Simulation summary

RPBE on r2SCAN geometries run on Mo (Im-3m), Pb on Mo's site at the top of the slip by 1/2[1-11] on (110) (remark: not checked against measurements) finished: segregation energy (on the site nearest the fault plane, negative if bound) = -0.911 eV
r2SCAN+rVV10 run on Ru(0001) with no preadsorbed species, band of the antisymmetric Ru-O stretch of O bonded to three Ru (4 modes per cell) at the reacting site after the step O2 → O* + O* (O2 dissociates at its O-O bond), slab model with a cell area of 1.0 nm² (remark: the product may have lower forms) finished: mean length of the stretching bonds = 1.999 Å, Cartesian force constant between the bond's two atoms (along the bond) = 9.4 eV/Å²
r2SCAN with HSE06 band edges run on ordered Hf0.5Zr0.5O2 (P21), Ga-on-Zr substitution, atomically ordered alloy, each species in equilibrium with its pure elemental phase (remark: not checked against measurements) finished: formation energy with Fermi level in mid gap = 6.06 eV, most stable charge with Fermi level in mid gap = -1 e
ωB97M-V/SMD//B3LYP-D4 with no outer waters run on aqueous conversion of [WO2(C2H3O2)(OH)2(H2O)]⁻ (distorted octahedral, singlet, ligand bound by 1 carboxyl O) to [WO2(C2H3O2)(OH)2]⁻ (octahedral, singlet, ligand bound by 2 carboxyl O), balanced by liquid water; ligand, in any protonation state: acetate (remark: not checked against measurements) finished: standard Gibbs energy change at 25 °C = -7.2 kJ/mol
HSE06 (partly with r2SCAN force constants) + T-matrix and Boltzmann transport run on w-AlN, Na in an interstitial position, charge state +1, free-carrier scattering neglected, defect concentration 1 × 10²⁰ cm⁻³ (remark: the same calculation in r2SCAN missed its lab check on dopants that give free carriers; the defect's scattering is probably a little low) finished: mean phonon-defect scattering rate (2 THz) = 0.24 ns⁻¹, mean phonon-defect scattering rate (3 THz) = 1.3 ns⁻¹, mean phonon-defect scattering rate (4 THz) = 4.2 ns⁻¹, mean phonon-defect scattering rate (6 THz) = 31 ns⁻¹, mean phonon-defect scattering rate (8 THz) = 110 ns⁻¹, mean phonon-defect scattering rate (12 THz) = 160 ns⁻¹
ωB97M-V//ωB97X-D3(BJ) run on gaseous TaCl4(OiPr), name: tetrachloro(isopropoxo)tantalum (remark: not checked against measurements) finished: vertical ionization energy = 10.79 eV, adiabatic ionization energy = 9.64 eV, vertical electron affinity = 1.90 eV, adiabatic electron affinity = 2.23 eV, anion vertical detachment energy = 2.55 eV
ωB97X-D3(BJ) run on gaseous SiFI2⁺, singlet, cation of: fluorodiiodosilyl radical finished: Si-F distance = 1.555 Å, Si-I distance (center to ligand) = 2.296 Å, F-Si-I angle = 117 degrees, I-Si-I angle = 127 degrees
transition-state theory on r2SCAN-D4//PBE0-D3(BJ) run on gas-phase reaction GaI3 + HF → GaFI2 + HI (remark: not checked against measurements; the saddle lies below the separated products; the barrier from the reactants' complex may be much higher) finished: log10 of the rate per molecule in s⁻¹ under 100 Pa of the co-reactant (200 °C) = 1.0, log10 of the rate per molecule in s⁻¹ under 100 Pa of the co-reactant (300 °C) = 1.4, log10 of the rate per molecule in s⁻¹ under 100 Pa of the co-reactant (400 °C) = 1.7
r2SCAN+rVV10 run on monoclinic (P21/c) HfO2 with Cr on 12.5% of the cation sites and compensating vacancies on 3.12% of the O sites, stress-free, one quasi-random Hf28Cr4O62 cell finished: mean static permittivity (at fixed strain) = 16.5, lowest principal static permittivity (at fixed strain) = 14.1, middle principal static permittivity (at fixed strain) = 17.1, highest principal static permittivity (at fixed strain) = 18.2
optB88-vdW//r2SCAN+rVV10 run on Cu (111), bare, tetrakis(tert-butoxo)hafnium adsorbed on a full inhibitor layer of ethanol (bound by EtOH → C2H5O* + ½ H2; 4.7 per nm²), less one molecule per cell,, 1.48 nm² periodic slab model (remark: not checked against measurements) finished: molecular adsorption energy (negative if bound) = -1.24 eV
r2SCAN on r2SCAN+rVV10 geometries run on amorphous SiO2 with 4.1 F per nm², C atom (in C2H4O; bonded to H, O and C, and to O of the surface) of reacted MeCHO (inserted into a surface Si-O bond), coverage 0.69 per nm² (remark: one small patch, and a learned potential made the glass; the surface is metastable, as it has a lower form; other products may be lower) finished: Bader charge of C (ground state) = 1.02 e, Bader charge of C (with the core hole, counting its charge) = -0.03 e, adsorbate's gain of Bader electrons with the core hole (which overstates the charge transfer) = 0.63
B2GP-PLYP-D3(BJ)//ωB97X-D3(BJ) run on the gas-phase dissociative electron attachment e⁻ + P(CF3) → P + CF3⁻ (remark: not checked against measurements) finished: thermochemical threshold energy at 0 K = 0.88 eV
harmonic transition-state theory on rev-vdW-DF2 run on the reaction CO2* → CO* + O* on Al-terminated Al3Ti(110) (remark: this method missed its lab check on barriers) finished: log10 of the forward rate constant in s⁻¹ (200 °C) = 12.6, log10 of the forward rate constant in s⁻¹ (300 °C) = 12.8, log10 of the forward rate constant in s⁻¹ (400 °C) = 12.8, log10 of the backward rate constant in s⁻¹ (300 °C, per site at unit coverages) = -1.5, log10 of the reaction probability per collision from the gas (300 °C) = 0.0
PW6B95-D3(BJ)//ωB97X-D3(BJ) run on product complex of the gas-phase reaction HfCpCl3 + Si(NH2)4 → Hf(NH2)CpCl2 + SiCl(NH2)3, singlet; second reactant: a molecular model of an amino group; surface modeled: silicon nitride (remark: not checked against measurements) finished: enthalpy at 298 K relative to the separated reactants = -102.9 kJ/mol
r²SCAN run on amorphous form of InGaZnO4, Zn atom (bonded to 5 O; 3.39 Å from the defect) at an O vacancy (charge +2; the missing O was bonded to 2 Ga and 1 Zn; nearest metals Ga at 2.3 Å, Zn at 2.6 Å, Ga at 3.0 Å, Ga at 3.4 Å and Zn at 3.4 Å) (remark: such values missed their lab check; a learned potential made the glass) finished: quadrupole coupling C_Q of ⁶⁷Zn = -17.1 MHz, field-gradient asymmetry η = 0.63
r2SCAN+rVV10 run on dimerized Si0.5Ge0.5(100)-(2×1) with all dimer atoms singly capped by hydrogen, etch step (*GeH)(*Si)2SiF + HF(g) + H2O(g) → (*GeH)(*Si)SiF2 + *SiH + H2O(g) (HF breaking the Si-Si back bond, with H2O as the proton's relay), Si site with initial bond lengths Si–F 1.62 Å, Si–Si 2.35 and 2.36 Å, Si–Ge 2.46 Å, cleavage of the 2.36 Å bond, 1.22 nm² surface cell (remark: its k-points omit Γ, so the gap may be too wide; one random arrangement of the alloy) finished: lowest unoccupied level of the slab (after the step, with any gaseous product gone, relative to vacuum) = -3.62 eV
HSE run on a Ga vacancy near the interface of amorphous Al2O3 on amorphous InGaZnO4, 0.4 Å into the amorphous InGaZnO4 from interface 1 (remark: one site in one model; a metastable level; the glass itself may hold the carrier; the defect moves or rebonds away from this site; includes a wider rearrangement of the stack; this method missed its lab check) finished: transition level above valence band of amorphous InGaZnO4 (+3/+2) = 0.77 eV
r2SCAN+rVV10//rev-vdW-DF2 run on the reaction CHCHCH* → C2H2* + CH* on Si-terminated TaSi2(10-12) (remark: the same calculation in rev-vdW-DF2 missed its lab check; the surface itself rearranges) finished: activation barrier from the adsorbed reactant = 1.04 eV
scalar-relativistic r2SCAN run on two-atom system of uncharged Ru and Tl in free space, lowest electronic state identified finished: energy of the next electron configuration found above the lowest (2 Å apart) = 0.25 eV, energy of the next electron configuration found above the lowest (2.2 Å apart) = 0.37 eV, energy of the next electron configuration found above the lowest (2.4 Å apart) = 0.01 eV
a collision-limit estimate on CCSD(T)//PBE0-D3(BJ) run on the gas-phase reaction B(GeH3)Cl2 → BCl2 + GeH3 (remark: not checked against measurements) finished: log10 of an upper bound on the high-pressure rate constant in s⁻¹ (200 °C) = -19.8, log10 of an upper bound on the high-pressure rate constant in s⁻¹ (300 °C) = -13.3, log10 of an upper bound on the high-pressure rate constant in s⁻¹ (400 °C) = -8.7
HSE run on sinoite (Si2N2O), Ge-on-Si substitution, charge -1, spin 1/2, about C1 symmetry, nucleus: N with 2 Si at 1.66 to 1.67 Å and 1 Ge at 1.95 Å, 1.95 Å from the atom with the most spin (remark: this charge is never the stable one) finished: principal ¹⁴N hyperfine value (smallest in size) = 66.9 MHz, principal ¹⁴N hyperfine value (middle in size) = 67.2 MHz, principal ¹⁴N hyperfine value (largest in size) = 91.1 MHz, core-polarization part of the isotropic ¹⁴N hyperfine coupling = -6.86 MHz
HSE06 (relaxed in HSE06) run on amorphous indium gallium oxide (In:Ga = 2:1 in atomic ratio) with interstitial hydrogen (remark: a learned potential made the glass; not checked against measurements; the RPA puts such levels lower in energy) finished: standard deviation over samples of the transition level (+1/-1, between each charge's most stable site, counting only the hydride at -1) = 0.13 eV
optB88-vdW//rev-vdW-DF2 run on HN(CH3)2(a) → N(CH3)2(a) + H(a) on the Si-terminated (10-12) face of NbSi2 (remark: the same calculation in rev-vdW-DF2 missed its lab check) finished: activation barrier from the adsorbed reactant = 0.92 eV, energy of the transition state relative to the gas-phase reactant = -0.27 eV
r²SCAN run on wurtzite AlN with Sc on 25% of the cation sites, (0001) film at +3% biaxial strain, one quasi-random Al36Sc12N48 cell, uniform polarization reversal through the layered hexagonal structure finished: spontaneous polarization (half the charge switched along c) = 97.8 μC/cm²
PBE0-D3(BJ)//ωB97X-D3(BJ) run on gaseous AlH(NEtMe2), name: (ethyldimethylamine)hydridoaluminium (remark: not checked against measurements; more diffuse functions might bind the anion more; the ion is at best metastable; a dipole-bound anion wouldn't show in this basis) finished: adiabatic electron affinity (the anion is in loosely held pieces) = -0.23 eV
r2SCAN+rVV10 run on clean Cr2O3(01-12) slab, reaction Cr* + Hacac(g) → Cr(acac)* + H* (on O) at a top Cr atom (originally bonded to 5 O), in-plane supercell area: 1.32 nm2 (remark: not checked against measurements) finished: reaction energy of the ligand's uptake = -2.68 eV
scalar-relativistic Hartree-Fock run on two-atom system of uncharged Rb and Pb in free space, lowest electronic state found, relative to the separated-atom limit (remark: not checked against measurements) finished: interaction energy (0.35 Å apart) = 10340.4 eV, interaction energy (0.4 Å apart) = 7146.6 eV, interaction energy (0.45 Å apart) = 5027.8 eV, interaction energy (0.5 Å apart) = 3588.1 eV, interaction energy (0.6 Å apart) = 1966.1 eV, interaction energy (0.7 Å apart) = 1163.1 eV
HSE run on interstitial hydrogen in amorphous indium gallium zinc oxide (In:Ga:Zn = 2:2:1), mean across samples (remark: a learned potential made the glass; not checked against measurements; the RPA puts such levels lower in energy; some of its traps are shallow in r2SCAN, and may ionise in a larger cell) finished: transition level below conduction band (+1/-1, between each charge's most stable site) = -0.54 eV
transition-state theory on r2SCAN-D4//PBE0-D3(BJ) run on gas-phase reaction Sn(NEtMe)4 + HF → SnF(NEtMe)3 + HNEtMe (remark: not checked against measurements; the reactants first form a complex; the barrier from the reactants' complex may be much higher) finished: log10 of the rate per molecule in s⁻¹ under 100 Pa of the co-reactant (400 °C) = 6.8
r²SCAN run on amorphous indium gallium zinc oxide with an atomic ratio of In:Ga:Zn = 4:2:3, O vacancy holding one H (charge -1; with two electrons trapped on metals) (remark: not checked against measurements; a learned potential made the glass; without the cell's charged background, about 0.2 eV higher per unit of positive charge; with the core hole its sign may differ; most sites may ionize in a larger cell; some sites include a lasting rearrangement of the glass; most sites are probably less stable than at charge +1) finished: initial-state O 1s binding-energy shift (averaged over the O within 4 Å of the defect, relative to the same atoms without it, mean over 15 sites) = -0.04 eV, initial-state O 1s binding-energy shift (averaged over the O within 4 Å of the defect, relative to the same atoms without it, lowest of 15 sites) = -0.15 eV, initial-state O 1s binding-energy shift (averaged over the O within 4 Å of the defect, relative to the same atoms without it, highest of 15 sites) = 0.13 eV
transition-state theory on optB88-vdW//r2SCAN+rVV10 run on TiN(100) (clean surface), reaction butanal → C4H8O* (in which its C bonds to the surface's N), cell footprint 1.16 nm², gas pressure set to 10 Pa (remark: r2SCAN+rVV10 missed its lab check on sticking probabilities; the path was followed in a higher electronic state; the product can fall back, so it assumes a further step that takes 1 s; with estimated vibrations) finished: log10 of the net rate per site in s⁻¹, ignoring competing reactions (150 °C) = -3.4, log10 of the net rate per site in s⁻¹, ignoring competing reactions (250 °C) = -4.1, log10 of the net rate per site in s⁻¹, ignoring competing reactions (350 °C) = -5.6, log10 of the net rate per site in s⁻¹, ignoring competing reactions (450 °C) = -6.8
DD-PBE0 on HSE06 geometries run on monoclinic HfO2, N-on-O substitution paired with a Si-on-Hf substitution, charge 0, spin 1/2, on the O site with 4 Hf at a mean 2.20 Å, about C1 symmetry, nucleus: Hf with 6 O at 2.03 to 2.23 Å and 1 N at 2.44 Å, 2.44 Å from the atom with the most spin (remark: this charge is never the stable one) finished: net spin on the atom (in its Voronoi cell) = 0.004 electrons